Hf4Ir4Co2Ni2Al3Ga (space group Fmm2) / MACE-MPA-0 (machine-learned potential) / elastic Debye temperature: 228.4 K
(001)-oriented Fe₄PdNi₇ surface (space group #2), 18.4 Å thick film / PBEsol / calculated band gap: 0.00 eV
Li₄CdN₂ (space group #12) / DD-r2SCANH / calculated band gap: 1.75 eV
Ir2In3, (0001) film, about 11 Å thick, with Zn for the outermost In / HISS / density of states within about 0.2 eV of the Fermi level: 0.298 states/eV per atom